Zr5Ge4 [P63/mcm] / optB88-vdW / density of states within about 0.4 eV of the Fermi level 0.534 states/eV per atom
Y2IrPt3Al4 [P-4m2] / GGA-PBEsol / density of states within about 0.4 eV of the Fermi level 0.544 states/eV per atom
Ca2ScCu9 [C2/m] / GGA-PBEsol / density of states within about 0.4 eV of the Fermi level 0.544 states/eV per atom / shear modulus (Hill average) 40.79 GPa / Young's modulus (Hill average) 107.6 GPa / Poisson's ratio (Hill average) 0.319 / longitudinal speed of sound in a polycrystal 4.866 km/s / transverse speed of sound in a polycrystal 2.509 km/s
SrCuGa6 [P4/mmm] / vdW-DF3-opt2 / density of states within about 0.4 eV of the Fermi level 0.262 states/eV per atom